First-principles data

4-atom Fe nanocluster on a bare rutile TiO2(110) support, prior to any reaction with the substrate by r2SCAN+rVV10 (remark: this method missed its lab check; depends on the slab's thickness) → relative energy of the upright or heaped isomer with respect to the flat-lying isomer 0.40 eV
a 4-atom Sb cluster on monolayer MoTe2, unreacted with the surface by PBEsol (remark: the same calculation in r2SCAN+rVV10 missed its lab check) → relative energy of the upright or heaped isomer with respect to the flat-lying isomer -1.75 eV
a 6-atom Zn cluster on Si(100)-(2×1), with one H on each dimer atom, unreacted with the surface by HSE06+D3(BJ)//r2SCAN+rVV10 (remark: the same calculation in r2SCAN+rVV10 missed its lab check; a lower flat form between the capping groups may have been missed; a larger cell may hold a lower, longer shape; rests on an intact structure that is metastable against reacting with the surface; the flat form isn't level) → relative energy of the upright or heaped isomer with respect to the flat-lying isomer -0.60 eV
6-atom aluminum nucleus on the clean RuAl(110) surface, prior to any reaction with the substrate by PBEsol (remark: the same calculation in r2SCAN+rVV10 missed its lab check; a larger cell may hold a lower, longer shape) → relative energy of the upright or heaped isomer with respect to the flat-lying isomer 1.29 eV
a 3-atom Ni cluster on θ-TaN(0001), with a full layer of NH in the places of the next N, unreacted with the surface by RPBE (remark: the same calculation in r2SCAN+rVV10 missed its lab check; rests on an intact structure that is metastable against reacting with the surface; an idealized termination) → relative energy of the upright or heaped isomer with respect to the flat-lying isomer 0.95 eV
5-atom Ir cluster on the bare m-WO3(001) surface, prior to any reaction with the substrate by rev-vdW-DF2 (remark: the same calculation in r2SCAN+rVV10 missed its lab check; the flat form isn't level) → relative energy of the upright or heaped isomer with respect to the flat-lying isomer -1.31 eV
Bi4 cluster on Al(111), prior to any reaction with the substrate by r2SCAN+rVV10 (remark: this method missed its lab check) → relative energy of the upright or heaped isomer with respect to the flat-lying isomer 0.67 eV
a 4-atom Re cluster on α-cristobalite SiO2(101) with 4.9 F per nm², unreacted with the surface by PBEsol (remark: the same calculation in r2SCAN+rVV10 missed its lab check; rests on an intact structure that is metastable against reacting with the surface) → relative energy of the upright or heaped isomer with respect to the flat-lying isomer -0.21 eV
4-atom In cluster on bare W-terminated WC(0001), prior to any reaction with the substrate by r2SCAN+rVV10 (remark: this method missed its lab check; a larger cell may hold a lower, longer shape) → relative energy of the upright or heaped isomer with respect to the flat-lying isomer 1.37 eV
1T-HfS2-monolayer-supported In5 cluster, prior to any reaction with the substrate by r2SCAN+rVV10 (remark: this method missed its lab check; a larger cell may hold a lower, longer shape) → relative energy of the upright or heaped isomer with respect to the flat-lying isomer 0.54 eV
4-atom antimony nucleus on the clean RuO2(110) surface, prior to any reaction with the substrate by RPBE (remark: the same calculation in r2SCAN+rVV10 missed its lab check; the program warned about an electronic state; the slab's magnetism may be an artefact) → relative energy of the upright or heaped isomer with respect to the flat-lying isomer 0.71 eV
a 5-atom Au cluster on β-Si3N4(10-10) with 4.5 NH2 and 4.5 NH per nm², unreacted with the surface by PBEsol (remark: the same calculation in r2SCAN+rVV10 missed its lab check) → relative energy of the upright or heaped isomer with respect to the flat-lying isomer 0.24 eV
a 5-atom Ni cluster on hydroxylated monoclinic HfO2(-111), with 2.3 terminal OH and 2.3 bridging OH per nm², unreacted with the surface by PBEsol (remark: the same calculation in r2SCAN+rVV10 missed its lab check) → relative energy of the upright or heaped isomer with respect to the flat-lying isomer -0.56 eV
Nb3 cluster on Cu(100), prior to any reaction with the substrate by r2SCAN+rVV10 (remark: this method missed its lab check) → relative energy of the upright or heaped isomer with respect to the flat-lying isomer 2.03 eV
3-atom indium nucleus on the clean NiAl(110) surface, prior to any reaction with the substrate by r2SCAN+rVV10 (remark: this method missed its lab check) → relative energy of the upright or heaped isomer with respect to the flat-lying isomer 0.82 eV
Co6 cluster adsorbed on clean alpha-MoO3(010), prior to any reaction with the substrate by HSE06+D3(BJ)//r2SCAN+rVV10 (remark: the same calculation in r2SCAN+rVV10 missed its lab check; an atom lies within the surface; may include a change of the surface itself; the program warned about an electronic state; the flat form isn't level) → relative energy of the upright or heaped isomer with respect to the flat-lying isomer 0.32 eV
Nb5 cluster adsorbed on clean alpha-Al2O3(0001), prior to any reaction with the substrate by r2SCAN+rVV10 (remark: this method missed its lab check; the flat form isn't level) → relative energy of the upright or heaped isomer with respect to the flat-lying isomer 0.20 eV
a 6-atom Fe cluster on monolayer 1T-PtSe2, unreacted with the surface by PBEsol (remark: the same calculation in r2SCAN+rVV10 missed its lab check; a larger cell may hold a lower, longer shape; rests on an intact structure that is metastable against reacting with the surface; the flat form may be barely stable, or a saddle; the flat form isn't level) → relative energy of the upright or heaped isomer with respect to the flat-lying isomer -0.33 eV
2-atom zinc nucleus on the clean TiC(100) surface, prior to any reaction with the substrate by r2SCAN+rVV10 (remark: this method missed its lab check) → relative energy of the upright or heaped isomer with respect to the flat-lying isomer 0.71 eV
Mg_4 on NH-terminated TiN(111), NH filling every site of the next N layer, prior to any reaction with the substrate by PBEsol (remark: the same calculation in r2SCAN+rVV10 missed its lab check; an idealized termination) → relative energy of the upright or heaped isomer with respect to the flat-lying isomer 0.55 eV
Fe_2 on single-layer MoSe2, prior to any reaction with the substrate by rev-vdW-DF2 (remark: the same calculation in r2SCAN+rVV10 missed its lab check; rests on an intact structure that is metastable against reacting with the surface; the flat form isn't level) → relative energy of the upright or heaped isomer with respect to the flat-lying isomer 0.04 eV
Bi2 cluster on defective freestanding 1L-MoS2, with 1 of every 16 top-face S atoms missing, prior to any reaction with the substrate by HSE06+D3(BJ)//r2SCAN+rVV10 (remark: the same calculation in r2SCAN+rVV10 missed its lab check; the flat form isn't level) → relative energy of the upright or heaped isomer with respect to the flat-lying isomer 0.12 eV
a 3-atom Bi cluster on bare GaAs(110), unreacted with the surface by rev-vdW-DF2 (remark: the same calculation in r2SCAN+rVV10 missed its lab check) → relative energy of the upright or heaped isomer with respect to the flat-lying isomer 0.65 eV
Mg_6 supported on non-terminated Ge(100) with a p(2×2) buckled-dimer structure, prior to any reaction with the substrate by HSE06+D3(BJ)//r2SCAN+rVV10 (remark: the same calculation in r2SCAN+rVV10 missed its lab check; an atom lies within the surface; may include a change of the surface itself; a larger cell may hold a lower, longer shape; rests on an intact structure that is metastable against reacting with the surface; the flat form isn't level) → relative energy of the upright or heaped isomer with respect to the flat-lying isomer 0.79 eV
a 4-atom Mn cluster on bare wurtzite ZnO(10-10), unreacted with the surface by rev-vdW-DF2 (remark: the same calculation in r2SCAN+rVV10 missed its lab check; rests on an intact structure that is metastable against reacting with the surface; the flat form isn't level) → relative energy of the upright or heaped isomer with respect to the flat-lying isomer -0.04 eV